Simulation summary

crystal & symmetry & functional & result \\
\hline
GdTh$_{2}$SbAs$_{2}$ & P6$_{3}$/mmc & r2SCAN+rVV10 & net moment 0.00 μB/atom \\
beta-Co2As2O7 & C2/m & r2SCAN+U & largest atomic moment 2.63 μB; magnetisation 0.00 T; lead of parallel spins over the best other order -10 meV per magnetic atom \\
Cs$_{2}$ZnCo$_{2}$Te$_{4}$ & P4$_{2}$/nnm & r2SCAN+rVV10 & calculated least direct gap 0.95 eV \\
KTlO & C2/m & rev-vdW-DF2 & density 6.14 g/cm³; energy above competing phases -79 meV/atom \\